Calculated properties

Compound & Space group & Theory & Result \\
\hline
AlZn$_2$Sr$_4$Si$_5$ & P$\bar{6}$m2 & r2SCAN & electrons per atom (filled shells, Zn 3d) 10; band centre from the Fermi level (filled shells, Zn 3d) -7.49 eV; electrons per atom (filled shells, Al 3p) 2.5; band centre from the Fermi level (filled shells, Al 3p) -3.19 eV; electrons per atom (filled shells, Si 3p) 3.7; band centre from the Fermi level (filled shells, Si 3p) -2.66 eV \\
CdTlRbBr$_6$ & P312 & r2SCAN+rVV10 shifted to the HSE06 gap & refractive index at 589 nm (across c) 2.03; refractive index at 589 nm (along c) 1.98 \\
PtIrSi$_2$ & Pmc2$_1$ & r2SCAN & unscreened plasma energy of free electrons 4.00 eV; least unscreened plasma energy over polarisations 2.93 eV; lowest plasmon 21.49 eV; sunlight absorbed by an opaque piece 57 %; daylight through a 10 nm film 32 %; width of hyperbolic range 0.37 eV \\
BaAgSbSe3 & P21/m & r2SCAN+rVV10 shifted to the HSE06 gap & refractive index at long wavelengths 3.13; electronic permittivity 9.83; refractive index at 589 nm 3.77; birefringence at long wavelengths 0.206; birefringence at 589 nm 0.465; onset of direct absorption at 1 per μm 1.53 eV \\
LaTl$_2$LiCl$_6$ & P2$_1$/c & r2SCAN+rVV10 & formation energy -2.02 eV/atom \\
AuRuLa$_2$ & P4/mmm & r2SCAN & plasma frequency 4.43 eV; rms Fermi velocity 4.89 ×10⁵ m/s; resistivity times mean free path 13.4 ×10⁻¹⁶ Ω m²; lowest plasma frequency 4.27 eV; highest plasma frequency 4.50 eV; resistivity times mean free path along best axis 12.5 ×10⁻¹⁶ Ω m² \\
mercury chromite (HgCr$_2$O$_4$) & Fd$\bar{3}$m & r2SCAN+U & bulk modulus 180 GPa \\
Sc$_2$SiC & C2/c & r2SCAN & states at the Fermi level per eV per atom of its element (Sc 3d) 0.13; states at the Fermi level per eV per atom of its element (Si 3p) 0.12; states at the Fermi level per eV per atom of its element (C 2p) 0.016 \\